Computed values

Calculations on Ru2Si on Si(110), with segregated Se with r²SCAN yield an interface energy of -0.36 J/m².
With r²SCAN, we obtain for ZnTe(001) with a HfGe overlayer an interface energy of 0.68 J/m².
With r²SCAN, we obtain for AlN(0001) with a Re overlayer an interface energy of 3.14 J/m².
Calculations on AlGaN2(0001) with an Au3In overlayer with r²SCAN yield an interface energy of 1.29 J/m².